Computed values

When trigonal SnP₂O₆F₂ (space group P3̄, #147) is calculated with HSEsol, the computed band gap is 6.57 eV. When the (010) surface of SrRh2B2 (space group Fddd) (7.0 Å film) is calculated with GGA-PBEsol, the γ_surf is 1.74 J/m^2.